DFT results

compound  symmetry  method  calculated density [g cm⁻³]  mean nearest-neighbour distance [Å]  cell parameter a [Å]  c-axis lattice parameter [Å]  mean K-site bond distance (CN = 8) [Å]
KRbH2  P4/mmm  DFT-PBEsol  2.620  2.949  3.422  6.852  2.933